BiGaO₂S [P4mm] was studied in DFT-r2SCAN, where its conduction-band density-of-states effective mass equals 0.32 mₑ, its conduction-band effective DOS at 300 K equals 4.6e+18 cm⁻³, its energy of the next conduction band above the lowest one equals 1.58 eV, its hole effective mass m_p* equals 0.90 mₑ, its valence band DOS mass equals 1.7 mₑ and its effective density of states in the valence band at 300 K equals 5.7e+19 cm⁻³. Within DFT-r2SCAN, Cs₃AcNp₂O₉ [P-3m1] is found to have a conduction-band density-of-states effective mass of 9.7 mₑ, a conduction-band effective DOS at 300 K of 7.6e+20 cm⁻³, an energy separation to the next conduction band of the same spin of 0.00 eV, a valence band DOS mass of 33 mₑ, an effective density of states in the valence band at 300 K of 4.8e+21 cm⁻³ and a valence-band separation E_v1 − E_v2 within the VBM spin channel of 0.26 eV. C₁₁H₁₆N₂O₅S [P-1] was studied in r2SCAN+rVV10, where its conduction-band density-of-states effective mass equals 8.6 mₑ, its conduction-band effective DOS at 300 K equals 6.3e+20 cm⁻³, its energy of the next conduction band above the lowest one equals 0.05 eV, its hole effective mass m_p* equals 19 mₑ, its valence band DOS mass equals 12 mₑ and its effective density of states in the valence band at 300 K equals 1e+21 cm⁻³. Within r2SCAN+rVV10, PNH₃F₅ [P2₁/c] is found to have a conduction-band density-of-states effective mass of 0.59 mₑ, a conduction-band effective DOS at 300 K of 1.1e+19 cm⁻³, an energy of the next conduction band above the lowest one of 1.49 eV, a valence band DOS mass of 37 mₑ, an effective density of states in the valence band at 300 K of 5.7e+21 cm⁻³ and an E(VB) − E(VB−1) of 0.00 eV. Within DFT-r2SCAN, MgSO4 [F-43m] is found to have a conduction-band density-of-states effective mass of 0.65 mₑ, a conduction-band effective DOS at 300 K of 1.3e+19 cm⁻³, an energy of the next conduction band above the lowest one of 3.13 eV, a hole effective mass m_p* of 3.6 mₑ, a valence band DOS mass of 16 mₑ and an effective density of states in the valence band at 300 K of 1.7e+21 cm⁻³. K2ZrTe3O12 [R-3m] was studied in DFT-r2SCAN, where its conduction-band density-of-states effective mass equals 0.48 mₑ, its conduction-band effective DOS at 300 K equals 8.5e+18 cm⁻³, its energy of the next conduction band above the lowest one equals 2.86 eV, its hole effective mass m_p* equals 2.9 mₑ, its valence band DOS mass equals 8.2 mₑ and its effective density of states in the valence band at 300 K equals 5.9e+20 cm⁻³. CaTiSn(PO₄)₃ [R3c] was studied in r2SCAN+U, where its conduction-band density-of-states effective mass equals 0.54 mₑ, its conduction-band effective DOS at 300 K equals 9.9e+18 cm⁻³, its energy separation to the next conduction band of the same spin equals 0.23 eV, its spin splitting between the conduction band edges equals 0.01 eV, its hole effective mass m_p* equals 26 mₑ and its valence band DOS mass equals 9.1 mₑ. K₂HF [R-3m] was studied in DFT-r2SCAN, where its conduction-band density-of-states effective mass equals 0.58 mₑ, its conduction-band effective DOS at 300 K equals 1.1e+19 cm⁻³, its energy of the next conduction band above the lowest one equals 2.90 eV, its hole effective mass m_p* equals 4.7 mₑ, its valence band DOS mass equals 13 mₑ and its effective density of states in the valence band at 300 K equals 1.1e+21 cm⁻³. Within r2SCAN+rVV10, C₁₉H₂₅NO₈ [P1] is found to have a conduction-band density-of-states effective mass of 4.9 mₑ, a conduction-band effective DOS at 300 K of 2.7e+20 cm⁻³, an energy of the next conduction band above the lowest one of 0.71 eV, a valence band DOS mass of 17 mₑ, an effective density of states in the valence band at 300 K of 1.7e+21 cm⁻³ and an E(VB) − E(VB−1) of 0.43 eV. Fr₂RbCoF₆ [Immm] was studied in r2SCAN+U, where its conduction-band density-of-states effective mass equals 19 mₑ, its conduction-band effective DOS at 300 K equals 2.1e+21 cm⁻³, its energy separation to the next conduction band of the same spin equals 0.19 eV, its hole effective mass m_p* equals 11 mₑ, its valence band DOS mass equals 8.8 mₑ and its effective density of states in the valence band at 300 K equals 6.6e+20 cm⁻³. ScGaO₃ [C2/c] was studied in DFT-r2SCAN, where its conduction-band density-of-states effective mass equals 0.54 mₑ, its conduction-band effective DOS at 300 K equals 1e+19 cm⁻³, its energy of the next conduction band above the lowest one equals 0.74 eV, its hole effective mass m_p* equals 2.4 mₑ, its valence band DOS mass equals 2.9 mₑ and its effective density of states in the valence band at 300 K equals 1.3e+20 cm⁻³. Rb2BaPu2O7 [I4/mmm] was studied in DFT-r2SCAN, where its conduction-band density-of-states effective mass equals 17 mₑ, its conduction-band effective DOS at 300 K equals 1.8e+21 cm⁻³, its energy separation to the next conduction band of the same spin equals 0.01 eV, its spin splitting between the conduction band edges equals 0.00 eV, its hole effective mass m_p* equals 4.6 mₑ and its valence band DOS mass equals 6.3 mₑ. C8H10Cu2I3NO2 [P-1] was studied in r2SCAN+rVV10, where its conduction-band density-of-states effective mass equals 6.1 mₑ, its conduction-band effective DOS at 300 K equals 3.7e+20 cm⁻³, its energy of the next conduction band above the lowest one equals 0.05 eV, its hole effective mass m_p* equals 3.5 mₑ, its valence band DOS mass equals 6.3 mₑ and its effective density of states in the valence band at 300 K equals 3.9e+20 cm⁻³. CeOI2 [R3m] was studied in r2SCAN+rVV10, where its conduction-band density-of-states effective mass equals 44 mₑ, its conduction-band effective DOS at 300 K equals 7.4e+21 cm⁻³, its energy of the next conduction band above the lowest one equals 0.08 eV, its hole effective mass m_p* equals 0.81 mₑ, its valence band DOS mass equals 1.5 mₑ and its effective density of states in the valence band at 300 K equals 4.8e+19 cm⁻³. Cs₂LaGdS₄ [P-3m1] was studied in r2SCAN+rVV10, where its conduction-band density-of-states effective mass equals 1.3 mₑ, its conduction-band effective DOS at 300 K equals 3.5e+19 cm⁻³, its energy separation to the next conduction band of the same spin equals 0.02 eV, its hole effective mass m_p* equals 2.7 mₑ, its valence band DOS mass equals 4.4 mₑ and its effective density of states in the valence band at 300 K equals 2.3e+20 cm⁻³. Within r2SCAN+U, V₂O₃F₂ [P-1] is found to have a conduction-band density-of-states effective mass of 4.0 mₑ, a conduction-band effective DOS at 300 K of 2e+20 cm⁻³, an energy separation to the next conduction band of the same spin of 0.31 eV, a spin splitting between the conduction band edges of 0.87 eV, a hole effective mass m_p* of 5.4 mₑ and a valence band DOS mass of 5.4 mₑ.